Calculations on YInGe2O7 (C2) (-1% biaxial strain in the (001) plane) with PET-OMAD-S (machine-learned potential) yield a volume of 13.3 Å³/atom.

With DFT-r2SCAN, we obtain for monoclinic Au2KCs3AsP (Pm, No. 6) ((001) in-plane biaxial strain of +1%) (remark: doubtful) a mean electronic relative permittivity of 6.250 and a long-wavelength refractive index (mean over directions) of 2.500.